formula, space group, case, theory, remark, result
α-quartz silicon(IV) oxide, "P3_221, No. 154", "point defect Sc(Si), charge 0, spin 1/2, about C1 symmetry, nucleus: Sc with 4 O at 1.89 to 2.11 Å, part of the defect, 2.11 Å from the atom with the most spin", DD-PBE0 on HSE06 geometries, "transition-metal guests' couplings missed their lab check; HSE06, which gave the structure, may spread the hole too far", isotropic ⁴⁵Sc hyperfine coupling constant A_iso -22.2 MHz; ⁴⁵Sc dipolar hyperfine coupling constant T (A∥ = a_iso + 2T) -0.36 MHz
free pair of neutral zinc and cesium atoms, -, "lowest-lying state found, measured from the free-atom dissociation limit", scalar-relativistic PBE0, not checked against measurements, energy relative to the separated atoms at R = 0.3 Å 9803.9 eV; energy relative to the separated atoms at R = 0.35 Å 6610.3 eV; energy relative to the separated atoms at R = 0.4 Å 4642.2 eV; energy relative to the separated atoms at R = 0.45 Å 3265.1 eV; energy relative to the separated atoms at R = 0.5 Å 2344.7 eV; energy relative to the separated atoms at R = 0.6 Å 1305.0 eV
bare Ru(0001), -, "reaction Ru(chd)(CO)3 → Ru(chd)(CO)2* + CO* (Ru(chd)(CO)3 = tricarbonyl(1,3-cyclohexadiene)ruthenium) at a full inhibitor layer of 3-hexyne (bound by hexyne → C6H9* + ½ H2; 3.2 per nm²), less one molecule per cell,, 1.57 nm² cell", r²SCAN+rVV10, "other bonds change too; the inhibitors move aside, over an unknown barrier", Bader charge of the reacting C atom at the transition state 0.69 e
gas-phase dissociation ZrCp(OH)2 → Zr(OH)2 + Cp, -, -, r²SCAN-D4//ωB97X-D3(BJ), not checked against measurements; a ground state's spin is unsure, energy required to break the bond at T = 0 K 4.42 eV
a-HfO2 slab with 6.7 surface OH per nm², -, "reaction O-H* + Hf(OtBu)4 → O-Hf(OtBu)3* + tBuOH (Hf(OtBu)4 = tetrakis(tert-butoxo)hafnium) at a full inhibitor layer of acetic acid (bound by AcOH + OH* → C2H3O2* + H2O; 6.7 per nm²), less one molecule per cell,, 1.19 nm² supercell", rev-vdW-DF2//r²SCAN+rVV10, "not checked against measurements; a surface atom is drawn up, over an unknown barrier; one patch of a glass that a learned potential made", "reaction energy with the products still adsorbed, referenced to the separated reactants -0.06 eV; reaction energy between isolated reactants and isolated products 0.19 eV"
the reaction Mo(C6H6)2* → Mo(cyclo[CCHCHCHCHCH])(C6H6)* + H* on Mo(110) precovered with 1.1 C6H6 per nm², -, 1.75 nm² cell, RPBE//rev-vdW-DF2, "the reactant is unbound in this method, so this means little", activation energy (Ea) relative to the adsorbed reactant state 0.84 eV
"one Mg atom on an ideal, vacancy-free hexagonal bilayer SiO2 film (free-standing)", -, "adsorbed state, 84-atom supercell of the sheet", r²SCAN+rVV10, -, "E_HOMO vs. vacuum level on the side with the atom -4.77 eV; absolute LUMO level on the vacuum scale, atom side -2.38 eV"
low-density amorphous structure of InGaZnO4 at 5.53 grams per cubic centimetre, -, "Ga atom (bonded to 5 O at 1.87 to 2.14 Å), sample 7, generated by quenching, no defect introduced", HSE06 on r²SCAN geometries, such values missed their lab check; a learned potential made the glass, ⁷¹Ga QCC (C_Q) -19.5 MHz